First-principles data

1. gaseous PtI, name: platinum monoiodide: PBE0-D3(BJ)//ωB97X-D3(BJ) (remark: not checked against measurements; includes a large, rough spin-orbit shift; the ion may have a lower form) first adiabatic ionization energy 8.74 eV
2. gaseous TiCl2(NMe2), name: dichloro(dimethylamido)titanium: ωB97M-V//ωB97X-D3(BJ) (remark: not checked against measurements) first adiabatic ionization energy 7.77 eV, VEA 0.79 eV, adiabatic electron affinity 1.25 eV, vertical detachment energy of the anion 1.61 eV
3. gaseous Mg(NEtMe), name: (ethylmethylamido)magnesium: ωB97M-V//ωB97X-D3(BJ) (remark: not checked against measurements) adiabatic ionization energy (rearranged cation) 6.52 eV
4. gaseous As(iPr)Cl2, name: dichloro(isopropyl)arsine: B2GP-PLYP-D3(BJ)//ωB97X-D3(BJ) (remark: not checked against measurements) first adiabatic ionization energy 8.99 eV, adiabatic electron affinity 1.40 eV, vertical detachment energy of the anion 3.30 eV
5. gaseous AsFCl2, name: dichlorofluoroarsine: CCSD(T)//ωB97X-D3(BJ) (remark: not checked against measurements) first adiabatic ionization energy 10.82 eV, adiabatic electron affinity 1.55 eV, vertical detachment energy of the anion 3.73 eV
6. gaseous CoCl(tmeda), name: chloro(tetramethylethylenediamine)cobalt: ωB97M-V//ωB97X-D3(BJ) (remark: not checked against measurements) first adiabatic ionization energy 5.49 eV
7. gaseous TaO(OH)3, name: trihydroxooxotantalum: r²SCAN-D4//ωB97X-D3(BJ) (remark: not checked against measurements) first adiabatic ionization energy 9.96 eV
8. gaseous Mo(MeCp)2, name: bis(methylcyclopentadienyl)molybdenum: B2GP-PLYP-D3(BJ)//ωB97X-D3(BJ) (remark: this method's mean absolute error is over its lab check's limit) first adiabatic ionization energy 5.76 eV
9. gaseous OPh, name: phenoxyl radical: r²SCAN-D4//ωB97X-D3(BJ) first adiabatic ionization energy 8.77 eV
10. gaseous WF5(NHMe), name: pentafluoro(methylamido)tungsten: ωB97M-V//ωB97X-D3(BJ) (remark: not checked against measurements; the ion is at best metastable) first adiabatic ionization energy 9.59 eV
11. gaseous TiCl3(OEt), name: trichloro(ethoxo)titanium: ωB97M-V//ωB97X-D3(BJ) (remark: not checked against measurements; the ion is at best metastable) first adiabatic ionization energy 10.36 eV
12. gaseous ZnCl(NMe3), name: chloro(trimethylamine)zinc: ωB97M-V//ωB97X-D3(BJ) (remark: not checked against measurements) first adiabatic ionization energy 5.73 eV
13. gaseous GeMe2(NEt2), name: (diethylamido)dimethylgermanium: ωB97M-V//ωB97X-D3(BJ) (remark: not checked against measurements) first adiabatic ionization energy 5.57 eV
14. gaseous P4, name: tetraphosphorus: PBE0-D3(BJ)//ωB97X-D3(BJ) (remark: not checked against measurements) first adiabatic ionization energy 9.06 eV, adiabatic electron affinity 0.20 eV, vertical detachment energy of the anion 1.41 eV
15. gaseous CH3CH2CHSH: ωB97M-V//ωB97X-D3(BJ) (remark: not checked against measurements) first adiabatic ionization energy 6.69 eV
16. gaseous Mn(MeCp)(CO)2, name: dicarbonyl(methylcyclopentadienyl)manganese: r²SCAN-D4//ωB97X-D3(BJ) (remark: a ground state's spin is unsure) first adiabatic ionization energy 7.01 eV
17. gaseous BBrI, name: bromoiodoboron: ωB97M-V//ωB97X-D3(BJ) first adiabatic ionization energy 6.86 eV
18. gaseous CrOBr3, name: tribromooxochromium: PBE0-D3(BJ)//ωB97X-D3(BJ) (remark: not checked against measurements; the double hybrid and the other functionals disagree; a ground state's spin is unsure) first adiabatic ionization energy 9.60 eV
19. gaseous GeClI3, name: chlorotriiodogermane: r²SCAN-D4//ωB97X-D3(BJ) (remark: not checked against measurements) first adiabatic ionization energy 9.15 eV, adiabatic electron affinity 2.76 eV
20. gaseous SiF2(StBu), name: (tert-butanethiolato)difluorosilicon: ωB97M-V//ωB97X-D3(BJ) (remark: not checked against measurements) first adiabatic ionization energy 7.05 eV
21. gaseous CF3COOH, name: trifluoroacetic acid: r²SCAN-D4//ωB97X-D3(BJ) first adiabatic ionization energy 11.03 eV
22. gaseous MoO3, name: molybdenum trioxide: B2GP-PLYP-D3(BJ)//ωB97X-D3(BJ) (remark: this method's mean absolute error is over its lab check's limit) first adiabatic ionization energy 11.19 eV
23. gaseous ScF, name: scandium monofluoride: CCSD(T)//ωB97X-D3(BJ) first adiabatic ionization energy 6.77 eV
24. gaseous TaCl4(PMe3), name: tetrachloro(trimethylphosphine)tantalum: ωB97M-V//ωB97X-D3(BJ) (remark: not checked against measurements) first adiabatic ionization energy 6.59 eV